Relaxed structures from a DFT study of the aqueous cleavage of the Ge-Ge bond of GeH2(GeH3)-GeH3 (a cluster model of germanium) by water; 4 further explicit waters

They can include metastable forms and fragments. Learned potentials proposed many of the starting structures.

The reactants' complex (3 Ge, 18 H and 5 O atoms, singlet), relaxed in B3LYP-D4 in a continuum of water:
26
pbc="F F F"
Ge 2.378 0.306 2.127
Ge -0.053 0.367 1.952
Ge -0.981 -1.875 1.738
O -0.947 2.395 -2.232
O 1.356 -1.089 -1.393
O -2.585 0.47 -1.195
O 1.583 1.627 -1.522
O -1.218 -1.733 -2.051
H 2.811 -0.012 3.574
H 2.963 -0.784 1.205
H 3.001 1.66 1.722
H -0.639 1.041 3.215
H -0.467 1.233 0.745
H -0.108 -2.742 0.809
H -2.415 -1.847 1.168
H -1.028 -2.561 3.12
H -1.106 3.28 -1.87
H -0.022 2.164 -1.956
H 1.515 0.641 -1.441
H 1.487 -1.372 -0.475
H -2.013 1.204 -1.536
H -1.758 -0.965 -1.731
H -2.449 0.483 -0.235
H 1.78 1.936 -0.625
H 0.422 -1.346 -1.607
H -1.508 -2.483 -1.508

The products' complex (3 Ge, 18 H and 5 O atoms, singlet), relaxed in B3LYP-D4 in a continuum of water:
26
pbc="F F F"
Ge -1.323 -1.348 1.156
Ge -2.231 0.755 0.322
Ge -0.614 -1.657 -3.028
O 0.429 1.809 2.764
O 2.285 -0.105 2.209
O 0.947 1.723 -1.498
O -0.934 2.05 0.407
O 2.512 -0.27 -0.502
H -1.085 -1.244 2.676
H -2.323 -2.491 0.891
H 0.009 -1.673 0.462
H -3.425 1.265 1.161
H -2.602 0.745 -1.171
H -1.759 -2.035 -2.075
H 0.735 -2.01 -2.379
H -0.667 -0.147 -3.32
H -0.164 1.429 3.431
H 1.106 1.104 2.593
H 3.164 0.137 2.535
H 2.385 -0.175 1.224
H 0.24 1.86 -0.811
H 0.477 1.362 -2.265
H -0.762 -2.432 -4.35
H -0.45 1.998 1.271
H 1.939 0.445 -0.885
H 2.111 -1.096 -0.814

An intermediate (3 Ge, 18 H and 5 O atoms, singlet), relaxed in B3LYP-D4 in a continuum of water:
26
pbc="F F F"
Ge 0.2 2.924 1.753
Ge -1.648 1.338 1.854
Ge -0.297 -2.014 -3.074
O 2.181 0.86 -0.682
O -0.547 -2.16 0.606
O -0.192 0.882 -1.67
O -1.657 0.325 0.309
O 1.669 -0.716 1.456
H -0.097 4.095 2.71
H 1.518 2.253 2.179
H 0.341 3.468 0.32
H -1.549 0.314 3.001
H -3.031 2.018 1.847
H -1.434 -2.644 -3.994
H 0.926 -2.714 -3.818
H -0.414 -3.137 -1.93
H -0.811 0.713 -0.846
H 0.77 0.907 -1.306
H -1.344 -0.597 0.481
H 0.892 -1.264 1.197
H -0.245 0 -2.224
H 2.059 0.263 0.106
H -0.487 -2.538 -0.297
H 2.795 0.392 -1.27
H -0.929 -2.859 1.159
H 1.332 -0.108 2.132
